Simulation summary

SbOBr (antimony oxybromide) (P4/nmm, no. 129) | r2SCAN+rVV10 | enthalpy of formation -1.10 eV atom⁻¹
YbCu₂ (P6₃/mmc, no. 194) | DFT-r2SCAN | enthalpy of formation -0.21 eV atom⁻¹
NaRu₂P₂ (I4/mmm, no. 139) | r2SCAN+rVV10 | enthalpy of formation -0.69 eV atom⁻¹
CrWO₆ (P2₁, no. 4) | r2SCAN+rVV10 | enthalpy of formation -1.95 eV atom⁻¹